First-principles data

According to DFT (r2SCAN), hexagonal zinc tungsten nitride (ZnWN$_{2}$) (P6$_{3}$/mmc, no. 194) has a density of states effective mass for electrons of 1.6 m0, a conduction band effective density of states N$_{c}$ at 300 K of 5e+19 cm^-3, an energy difference between the first and second conduction bands of 1.21 eV, an effective hole mass of 0.66 m0, a hole density-of-states effective mass of 0.65 m0 and a valence-band effective DOS at 300 K of 1.3e+19 cm^-3.
According to DFT (r2SCAN), hexagonal strontium cobalt germanide (SrCo$_{3}$Ge$_{2}$) (P6$_{3}$/mmc, no. 194) has a L* value of 74, an a* (CIELAB colour) of 7, a yellowness (b*) of 5 and a C*$_{ab}$ of 8.
At the DFT (r2SCAN) level, monoclinic intermetallic ScHfFe$_{2}$Al$_{4}$ (Pm, no. 6) shows an E$_{form}$ of -0.33 eV atom⁻¹.
At the DFT (r2SCAN) level, Ba8Pt3Ag2 (C2/m) shows a single-crystal elastic constant C46 of 2.6 GPa.
At the DFT (r2SCAN) level, Zr2VAlN (P4/mmm) shows a main component V$_{zz}$ of the EFG tensor at Zr of -11.2 ×10²¹ V/m², an asymmetry parameter of the electric field gradient at Zr of 0.55, an absolute value of eQV_zz/h at the zirconium nucleus of 47.7 MHz, a highest zero-field quadrupole resonance frequency of the Zr nuclei of 13.6 MHz, a main component V$_{zz}$ of the EFG tensor at V of -10.8 ×10²¹ V/m² and an asymmetry parameter of the electric field gradient at V of 0.00.
According to DFT (r2SCAN), orthorhombic copper scandium hafnium selenide (CuScHfSe$_{4}$) (Imma, no. 74) has a calculated band gap with SOC of 0.00 eV.
According to r2SCAN+rVV10, Y6Sn2BiTe3 (C2/m) has an average Bader volume per Y atom of 17.3 Å3, an average Bader volume per Sn atom of 42.5 Å3, an average Bader volume per Bi atom of 43.2 Å3 and an average Bader volume per Te atom of 42.4 Å3.
According to GW (G0W0@r2SCAN), tetragonal Ag$_{2}$CdSiTe$_{4}$ (I$\bar{4}$2m, no. 121) has a calculated band gap of 1.20 eV.
At the DFT (r2SCAN) level, orthorhombic intermetallic FeCu$_{5}$Au$_{6}$ (Immm, no. 71) shows an average Bader volume per Fe atom of 10.5 Å3, an average Bader volume per Cu atom of 10.9 Å3 and an average Bader volume per Au atom of 18.5 Å3.
At the DFT (r2SCAN) level, orthorhombic intermetallic Ca$_{5}$LaMg$_{6}$ (Immm, no. 71) shows a NN Ca–Mg separation of 3.43 Å and a NN La–Mg separation of 3.44 Å.
At the DFT (r2SCAN) level, Cs$_{2}$Mg(SeO$_{4}$)$_{2}$·6H$_{2}$O Tutton's salt shows an electron effective mass m$_{e}$* at 22° from a of 0.61 m0, a conduction-band effective mass along the [101] axis of 0.63 m0 and a b-axis electron effective mass of 0.65 m0.
According to DFT (r2SCAN), orthorhombic intermetallic VRh$_{5}$Ga$_{4}$ (Cmmm, no. 65) has a Ga 4p PDOS per atom integrated over occupied states of 2.1 and a DOS-weighted average of E − E$_{F}$ over occupied Ga 4p states of -4.79 eV.